Simulation summary

Crystal  System  Method  Remark  Result
isolated slab with 6 metal-atom layers built from bulk ferroelectric Pca21 HfO$_2$ in the (001) orientation  polarization along c, 1 F⁻ adsorbed on the positive surface and 1 O replaced by F on the negative surface per 26 Å² cell  r2SCAN+rVV10  not checked against measurements; rough, as the bare film leaves this phase  per-pair energy of placing charges on the bare film's surfaces by reaction with HF and elimination of H$_2$O (negative means energetically favourable) -1.688 eV
isolated slab with 8 metal-atom layers built from bulk ferroelectric Pca21 ZrO$_2$ in the (011) orientation  [001] polar axis, added O coverage of 3 per 38 Å² on each face, bound as peroxide  LDA on r2SCAN+rVV10 geometries  not checked against measurements; includes the effect of the field from its faces' net charge; rough, as the bare film leaves this phase  energy of the peroxide-bearing film minus that of the bare film and the O$_2$ consumed, per added O 0.300 eV
isolated slab with 6 metal-atom layers built from bulk ferroelectric Pca21 Hf$_{0.5}$Zr$_{0.5}$O$_2$ in the (001) orientation  HF coverage of 2 per 26 Å² on each side, polar axis along [001], Hf and Zr on alternating planes, faces identified by the as-cut polarization  r2SCAN on r2SCAN+rVV10 geometries  not checked against measurements; the film left that phase as it relaxed, and what it became depends on the search; rough, as the bare film leaves this phase  ΔE$_{ads}$ per HF vs. the bare slab (exothermic if negative) -2.260 eV